{"compound": "Ti solute at a Σ7 (111) twist boundary in fcc Cu", "system": "solute coverage of one atom per 1.16 nm²", "method": "DFT (r2SCAN)", "remark": "not checked against measurements", "segregation energy to the free surface, referenced to a substitutional solute in bulk Cu, most favourable site on either fracture surface (negative favours segregation) [eV]": -0.18}